Calculated properties

Formula, Symmetry, Theory, Remark, Formation enthalpy [eV per atom]
YFe2, P63/mmc, LAK, doubtful: it includes the strain energy of another functional's geometry, 0.3
ordered Hf₀.₂₅Ti₀.₇₅Si₀.₇₅Ge₀.₂₅, Pm, DFT (r2SCAN), doubtful: it includes the strain energy of another functional's geometry, -0.8
WMoSSe3, P3m1, DFT (PBEsol), doubtful: it includes the strain energy of another functional's geometry, -0.7
ordered Ge₀.₂₅Si₀.₇₅O₂, P312, DFT (PBE), -, -2.5